DFT results

With SCAN+rVV10, we obtain for neutral Ag on the Pd site in cubic SrPdAg4 (F-43m) (periodic cell with 24 atoms) a density of electronic states g(E) within roughly 0.4 eV on either side of the Fermi level of 0.284 states/eV per atom. With SOGGA11, we obtain for orthorhombic V2FeGa (Ama2) a density of electronic states g(E) within roughly 0.4 eV on either side of the Fermi level of 0.780 states/eV per atom. Calculations on Si substituting for Ga in LaGa3 (P63/mmc) (1 in 18) with r2SCAN yield a density of electronic states g(E) within roughly 0.4 eV on either side of the Fermi level of 0.275 states/eV per atom. With LDA, we obtain for trigonal Ti8C3P2N3 (P-3m1) a density of electronic states g(E) within roughly 0.4 eV on either side of the Fermi level of 0.347 states/eV per atom. Calculations on tetragonal Pd4Au3Al (I4/mmm) with r2SCAN yield a density of electronic states g(E) within roughly 0.4 eV on either side of the Fermi level of 0.284 states/eV per atom. With HSE06, we obtain for hexagonal Sr2NiCuP2 (P-6m2) a density of electronic states g(E) within roughly 0.4 eV on either side of the Fermi level of 0.210 states/eV per atom. Calculations on neutral Zr on the Hf site in cubic HfZrRuRh (F-43m) (periodic cell with 32 atoms) with vdW-DF3-opt2 yield a density of electronic states g(E) within roughly 0.4 eV on either side of the Fermi level of 0.773 states/eV per atom. Calculations on the neutral Ca vacancy (16-fold site) in rhombohedral Ca3PtZn8 (R-3m) (periodic cell with 48 atoms) with HSE06 yield a density of electronic states g(E) within roughly 0.4 eV on either side of the Fermi level of 0.343 states/eV per atom.